Computed values

decomposition of chemisorbed or physisorbed AlClI to surface-bound AlCl and I on Al/Ni-terminated NiAl(110) / rev-vdW-DF2 (remark: this method missed its lab check) / activation barrier relative to the adsorbed reactant: 0.28 eV